Simulation summary

| compound | symmetry | functional | result |
|---|---|---|---|
| Ti2AgTe4 | P2/m | r²SCAN+rVV10 | mean Bader basin volume (Ag) 19.3 Å³; mean Bader basin volume (Ti) 11.4 Å³; mean Bader basin volume (Te) 35.4 Å³ |
| Li2Rb3F6 | Fmmm | DFT-r2SCAN | mean Bader basin volume (Rb) 24.1 Å³; mean Bader basin volume (Li) 3.1 Å³; mean Bader basin volume (F) 16.0 Å³ |
| SnHg3Te2F6 | P-3m1 | r²SCAN+rVV10 | mean Bader basin volume (Hg) 28.4 Å³; mean Bader basin volume (Sn) 9.3 Å³; mean Bader basin volume (Te) 32.2 Å³; mean Bader basin volume (F) 15.5 Å³ |
| Fe3V | Fm-3m | DFT-r2SCAN | mean Bader basin volume (V) 10.2 Å³; mean Bader basin volume (Fe) 12.7 Å³ |
| GaPtF6 | P-1 | DFT-r2SCAN | mean Bader basin volume (Pt) 14.5 Å³; mean Bader basin volume (Ga) 6.5 Å³; mean Bader basin volume (F) 12.9 Å³ |
| GaRh4Sr2Sb3 | P-4m2 | DFT-r2SCAN | mean Bader basin volume (Sr) 18.2 Å³; mean Bader basin volume (Rh) 22.1 Å³; mean Bader basin volume (Ga) 16.5 Å³; mean Bader basin volume (Sb) 23.5 Å³ |
| Fe2CuBa2F14 | P-1 | r²SCAN+U | mean Bader basin volume (Ba) 23.7 Å³; mean Bader basin volume (Cu) 7.8 Å³; mean Bader basin volume (Fe) 6.9 Å³; mean Bader basin volume (F) 14.2 Å³ |
| Ga3CuY3Si2 | P-62m | DFT-r2SCAN | mean Bader basin volume (Y) 15.6 Å³; mean Bader basin volume (Cu) 16.6 Å³; mean Bader basin volume (Ga) 19.4 Å³; mean Bader basin volume (Si) 24.9 Å³ |
| zirconium monosulfide | P4/nmm | DFT-r2SCAN | mean Bader basin volume (Zr) 14.7 Å³; mean Bader basin volume (S) 21.3 Å³ |
| Mg5Rh2Ag | Pbam | DFT-r2SCAN | mean Bader basin volume (Mg) 6.2 Å³; mean Bader basin volume (Rh) 36.5 Å³; mean Bader basin volume (Ag) 30.3 Å³ |
| Sn3Pd12Zr | P4/mmm | DFT-r2SCAN | mean Bader basin volume (Zr) 12.4 Å³; mean Bader basin volume (Pd) 16.4 Å³; mean Bader basin volume (Sn) 15.6 Å³ |
| C11H8ClN5O7 | P-1 | r²SCAN+rVV10 | mean Bader basin volume (C) 9.3 Å³; mean Bader basin volume (H) 4.2 Å³; mean Bader basin volume (O) 15.6 Å³; mean Bader basin volume (N) 9.8 Å³; mean Bader basin volume (Cl) 27.7 Å³ |